Calculated properties

Within TASK, V_O near the a-SiO2/1L-MoS2 interface (distance to interface 1 = 6.1 Å, in a-SiO2, Si coordination number 2) (remark: one site in one model; a metastable level in HSE06; the same calculation in HSE06 missed its lab check) is found to have a defect level (+2/+1) above the valence band edge of monolayer MoS2 of 0.50 eV. Within r²SCAN+rVV10, a single Bi atom adsorbed on Al(111) is found to have a closest Al separation at the diffusion saddle point (lowest-barrier hop) of 2.73 Å, an adatom z coordinate at the saddle point of the easiest hop, with the clean surface's topmost atom at z = 0 of 2.19 Å and an absolute value of the Hirshfeld-projected spin moment on the adatom, easiest-hop TS of 0.00 μ_B.